Calculated properties

We ran MS-B86bl on AlCu3Ni (space group Cm) and found that its theoretical energy gap is 0.0 eV.